DFT results

formula  theory  remark  result
isolated Na atom on H–Si(111) with one H bonded to every outermost Si atom  transition-state theory on PBEsol with r2SCAN+rVV10's prefactor  the same calculation in r2SCAN+rVV10 missed its lab check on barriers; only a scale, as the barrier is under 3 kT  rate per path of hopping in the easiest direction (400 °C) 1.5e+11 s⁻¹
isolated Ta_ad on Al(111) (biaxial tension, ε = 1.5%)  transition-state theory on PBEsol with r2SCAN+rVV10's prefactor  not checked against measurements; the adatom is metastable, as it's lower once it enters or rearranges the surface  rate per path of hopping in the easiest direction (25 °C) 1.4e+08 s⁻¹; rate per path of hopping in the easiest direction (100 °C) 9.5e+08 s⁻¹; rate per path of hopping in the easiest direction (250 °C) 8.7e+09 s⁻¹; rate per path of hopping in the easiest direction (400 °C) 3e+10 s⁻¹
single Cu adatom on Ag(111) with both in-plane lattice constants reduced by 3%  transition-state theory on r2SCAN+rVV10  not checked against measurements; only a scale, as the barrier is under 3 kT  rate per path of hopping in the easiest direction (25 °C) 1.8e+11 s⁻¹; rate per path of hopping in the easiest direction (100 °C) 2.8e+11 s⁻¹; rate per path of hopping in the easiest direction (250 °C) 4.9e+11 s⁻¹; rate per path of hopping in the easiest direction (400 °C) 6.7e+11 s⁻¹
Co monomer on Ru(0001) with a quarter of the first-layer atoms replaced by Ga  transition-state theory on r2SCAN+rVV10 with PBEsol's prefactor  not checked against measurements; the slab's magnetism may be an artefact; the added element's arrangement is assumed  rate per path of hopping in the easiest direction (25 °C) 1.2e+06 s⁻¹; rate per path of hopping in the easiest direction (100 °C) 2.3e+07 s⁻¹; rate per path of hopping in the easiest direction (250 °C) 6.9e+08 s⁻¹; rate per path of hopping in the easiest direction (400 °C) 4.5e+09 s⁻¹
atomic Ag on a single SnS₂ sheet (1T polytype, isolated adatom)  transition-state theory on PBEsol with r2SCAN+rVV10's prefactor  the same calculation in r2SCAN+rVV10 missed its lab check on barriers  rate per path of hopping in the easiest direction (25 °C) 5.5e+06 s⁻¹; rate per path of hopping in the easiest direction (100 °C) 7.2e+07 s⁻¹; rate per path of hopping in the easiest direction (250 °C) 1.3e+09 s⁻¹; rate per path of hopping in the easiest direction (400 °C) 6.8e+09 s⁻¹
single In_ad on TiN(111) + 1 ML F (adlayer at the next N lattice positions)  transition-state theory on r2SCAN+rVV10  this method missed its lab check on barriers; an idealized termination  rate per path of hopping in the easiest direction (25 °C) 5.7e+10 s⁻¹
a single B adatom on W(100)  transition-state theory on RPBE with r2SCAN+rVV10's prefactor  the same calculation in r2SCAN+rVV10 missed its lab check on barriers  rate per path of hopping in the easiest direction (25 °C) 1.3e-21 s⁻¹; rate per path of hopping in the easiest direction (100 °C) 9.1e-15 s⁻¹; rate per path of hopping in the easiest direction (250 °C) 5.9e-07 s⁻¹; rate per path of hopping in the easiest direction (400 °C) 0.013 s⁻¹
single Co adatom on Rh(111) with both in-plane lattice constants reduced by 1.5%  transition-state theory on r2SCAN+rVV10 with PBEsol's prefactor  not checked against measurements; the slab's magnetism may be an artefact  rate per path of hopping in the easiest direction (25 °C) 2.6e+10 s⁻¹; rate per path of hopping in the easiest direction (100 °C) 6.6e+10 s⁻¹
single tantalum adatom on a bare TiC(100) surface  transition-state theory on r2SCAN+rVV10  this method missed its lab check on barriers  rate per path of hopping in the easiest direction (25 °C) 1.8e-05 s⁻¹; rate per path of hopping in the easiest direction (100 °C) 0.064 s⁻¹; rate per path of hopping in the easiest direction (250 °C) 700 s⁻¹; rate per path of hopping in the easiest direction (400 °C) 120000 s⁻¹
single bismuth adatom on a bare AlN(101̄0) surface  transition-state theory on rev-vdW-DF2 with r2SCAN+rVV10's prefactor  the same calculation in r2SCAN+rVV10 missed its lab check on barriers; assumes that the spin changes freely along the path  rate per path of hopping in the easiest direction (25 °C) 9400 s⁻¹; rate per path of hopping in the easiest direction (100 °C) 420000 s⁻¹; rate per path of hopping in the easiest direction (250 °C) 3.2e+07 s⁻¹; rate per path of hopping in the easiest direction (400 °C) 3.6e+08 s⁻¹
Co monomer on Ta(110) with a quarter of the first-layer atoms replaced by Ru  transition-state theory on r2SCAN+rVV10  not checked against measurements; the added element's arrangement is assumed  rate per path of hopping in the easiest direction (25 °C) 0.38 s⁻¹; rate per path of hopping in the easiest direction (100 °C) 150 s⁻¹; rate per path of hopping in the easiest direction (250 °C) 150000 s⁻¹; rate per path of hopping in the easiest direction (400 °C) 6.5e+06 s⁻¹
lone Ti ad-atom on Ir(100)  transition-state theory on PBEsol with r2SCAN+rVV10's prefactor  the same calculation in r2SCAN+rVV10 missed its lab check on barriers  rate per path of hopping in the easiest direction (25 °C) 3.1e-05 s⁻¹; rate per path of hopping in the easiest direction (100 °C) 0.082 s⁻¹; rate per path of hopping in the easiest direction (250 °C) 650 s⁻¹; rate per path of hopping in the easiest direction (400 °C) 95000 s⁻¹
a single Nb adatom on Ni(111)  transition-state theory on r2SCAN+rVV10 with RPBE's prefactor  this method missed its lab check on barriers  rate per path of hopping in the easiest direction (25 °C) 1.8e+10 s⁻¹; rate per path of hopping in the easiest direction (100 °C) 4.9e+10 s⁻¹
a single Ni adatom on Cu(111) under 1.5% of biaxial compression  transition-state theory on r2SCAN+rVV10  not checked against measurements; functionals disagree on its spin; only a scale, as the barrier is under 3 kT  rate per path of hopping in the easiest direction (25 °C) 3.4e+11 s⁻¹; rate per path of hopping in the easiest direction (100 °C) 4.9e+11 s⁻¹; rate per path of hopping in the easiest direction (250 °C) 7.5e+11 s⁻¹; rate per path of hopping in the easiest direction (400 °C) 9.4e+11 s⁻¹
a single Pb adatom on Pt(111)  transition-state theory on RPBE with r2SCAN+rVV10's prefactor  the same calculation in r2SCAN+rVV10 missed its lab check on barriers  rate per path of hopping in the easiest direction (25 °C) 1.1e+10 s⁻¹; rate per path of hopping in the easiest direction (100 °C) 2.9e+10 s⁻¹
a single Pd adatom on Au(100)  transition-state theory on r2SCAN+rVV10  this method missed its lab check on barriers  rate per path of hopping in the easiest direction (25 °C) 0.00030 s⁻¹; rate per path of hopping in the easiest direction (100 °C) 0.49 s⁻¹; rate per path of hopping in the easiest direction (250 °C) 2300 s⁻¹; rate per path of hopping in the easiest direction (400 °C) 250000 s⁻¹
a single Co adatom on V(110)  transition-state theory on r2SCAN+rVV10 with PBEsol's prefactor  this method missed its lab check on barriers; functionals disagree on its spin; the slab's magnetism may be an artefact  rate per path of hopping in the easiest direction (25 °C) 3.7e+08 s⁻¹; rate per path of hopping in the easiest direction (100 °C) 2.1e+09 s⁻¹; rate per path of hopping in the easiest direction (250 °C) 1.6e+10 s⁻¹; rate per path of hopping in the easiest direction (400 °C) 4.8e+10 s⁻¹
lone C ad-atom on Re(0001)  transition-state theory on RPBE with r2SCAN+rVV10's prefactor  the same calculation in r2SCAN+rVV10 missed its lab check on barriers  rate per path of hopping in the easiest direction (25 °C) 430000 s⁻¹; rate per path of hopping in the easiest direction (100 °C) 1.3e+07 s⁻¹; rate per path of hopping in the easiest direction (250 °C) 6.3e+08 s⁻¹; rate per path of hopping in the easiest direction (400 °C) 5.4e+09 s⁻¹
single zirconium adatom on a bare MgO(100) surface  transition-state theory on PBEsol with r2SCAN+rVV10's prefactor  the same calculation in r2SCAN+rVV10 missed its lab check on barriers; functionals disagree on its spin  rate per path of hopping in the easiest direction (25 °C) 3.2 s⁻¹; rate per path of hopping in the easiest direction (100 °C) 760 s⁻¹; rate per path of hopping in the easiest direction (250 °C) 390000 s⁻¹; rate per path of hopping in the easiest direction (400 °C) 1.2e+07 s⁻¹
a single Re adatom on monolayer 1T-HfS2  transition-state theory on HSE06//r2SCAN+rVV10  the same calculation in r2SCAN+rVV10 missed its lab check on barriers; the prefactor is assumed, and may be tenfold off  rate per path of hopping in the easiest direction (25 °C) 1.3 s⁻¹; rate per path of hopping in the easiest direction (100 °C) 560 s⁻¹; rate per path of hopping in the easiest direction (250 °C) 630000 s⁻¹; rate per path of hopping in the easiest direction (400 °C) 3.3e+07 s⁻¹
lone Na ad-atom on Ti(0001)  transition-state theory on RPBE  the same calculation in r2SCAN+rVV10 missed its lab check on barriers; a barrier under about 0.01 eV isn't resolved; the prefactor is assumed, and may be tenfold off; only a scale, as the barrier is under 3 kT  rate per path of hopping in the easiest direction (25 °C) 4.4e+12 s⁻¹; rate per path of hopping in the easiest direction (100 °C) 5.9e+12 s⁻¹; rate per path of hopping in the easiest direction (250 °C) 8.9e+12 s⁻¹; rate per path of hopping in the easiest direction (400 °C) 1.2e+13 s⁻¹
Pt adatom on θ-TaN(0001) with 1 ML NH at the next N sites  transition-state theory on RPBE  the same calculation in r2SCAN+rVV10 missed its lab check on barriers; an idealized termination; the prefactor is assumed, and may be tenfold off  rate per path of hopping in the easiest direction (25 °C) 6e+06 s⁻¹; rate per path of hopping in the easiest direction (100 °C) 1.2e+08 s⁻¹; rate per path of hopping in the easiest direction (250 °C) 4.1e+09 s⁻¹; rate per path of hopping in the easiest direction (400 °C) 3e+10 s⁻¹